First-principles data

At the PBEsol level, TaC in #216 shows a density of states within about 0.2 eV of the Fermi energy of 0.354 states/eV per atom and a ⟨vF⟩ of 7.068 10⁵ m/s.
At the SCAN level, Al₃V₄ in #139 shows a density of states within about 0.2 eV of the Fermi energy of 0.555 states/eV per atom.